Simulation summary

| Formula | Space group | System | Theory | Remark | Lowest optical phonon at the zone centre (negative if imaginary) [cm⁻¹] |
|---|---|---|---|---|---|
| platinum disulphide | - | two-dimensional structure | PET-OMAD-S+D3(BJ) (machine-learned potential) | - | 301.7 |
| wurtzite ZnO | P63mc | +1.5% uniaxial strain along [11-20] | PBE+D3 | - | 111.8 |
| 2H-gallium monoarsenide | - | - | PBEsol+D3(BJ) | - | 52.75 |
| 3R-moly disulfide | - | under 1 GPa pressure | GFN1-xTB (tight binding) | doubtful: it relaxed to a cell whose proportions differ from the given one's by over 8% | 242.3 |
| trigonal Al2NP | P3m1, No. 156 | under 5 GPa pressure | DFT-PBE | - | 72.99 |
| trigonal WNb2 | P-3m1, No. 164 | - | PET-OMat-S (machine-learned potential) | - | 133.0 |
| tetragonal W4Ti3 | I4mm, No. 107 | - | MACE-MPA-0 (machine-learned potential) | - | 12.49 |
| hexagonal TiSiC2 | P6_3mc, No. 186 | - | SevenNet-0 (machine-learned potential) | - | 90.67 |